DFT results

formula & space group & system & functional & remark & result \\
\hline
MgZnSc4Se8 & F-43m & +1% biaxial strain in the (001) plane & r2SCAN & - & cell volume per atom 24.6 Å^3/atom \\
BaAgSbO4 & P-42c & - & PBEsol+D3 & - & calculated energy gap 1.39 eV \\
Rb₂MoWCl₁₂ & R3̄m & +3% biaxial strain in the (0001) plane & r2SCAN & doubtful: the average over energy may be far from the value at the Fermi level itself, and can even change the other way & average DOS within approximately ±0.4 eV of the Fermi level 0.465 states/eV per atom \\
TiCoCuZn & F4̄3m & - & PET-OMat-S (machine-learned potential) & - & minimum optical phonon frequency ω_min at the Γ point (imaginary modes negative) 138.7 1/cm \\
Zn2HgSe3 & P1 & - & HSE06 & - & density ρ 6.923 g/cc; average nearest-neighbor distance ⟨dNN⟩ 2.484 Å; cell length a 4.058 Å; b lattice parameter 7.213 Å; unit-cell edge length c 10.10 Å; Se-site bond distance averaged over the first neighbor shell 2.539 Å \\
CdZrSi₂O₇ & C2 & - & MACE-MPA-0 (machine-learned potential) & without LO-TO splitting & highest optical phonon frequency at Γ 1014 1/cm \\
Zr₂Ta₂C₃ & C2/m & - & EV93 & - & average DOS within approximately ±0.2 eV of the Fermi level 0.306 states/eV per atom \\
GeSiO₃ & P2/c & on the lattice of SnSiO3 & DD-RSH-CAM & - & calculated energy gap 5.77 eV \\
IrAgCuAl₅ & P3m1 & - & WC & - & average DOS within approximately ±0.2 eV of the Fermi level 0.338 states/eV per atom \\
Ba₂PbSe₄ & I4/mmm & - & MACE-MPA-0 (machine-learned potential) & - & ΔEf -1.11 eV per atom \\
Y2MnZrS6 & R3 & spins up-up-down & HSE06 & - & net magnetization 0.17 μB/atom \\
CH₄N₂Te & Pnma & - & rVV10 & - & cell volume per atom 13.7 Å^3/atom \\